{"formula": "WN", "sg": "Pm-3m", "experiment": "WN (phase not stated): density 15940 kg/m³", "xc": "r2SCAN", "a-axis lattice constant [Å]": 4.101, "crystal density [g cm⁻³]": 14.29, "mean NN distance [Å]": 2.050, "min. internuclear distance [Å]": 2.050}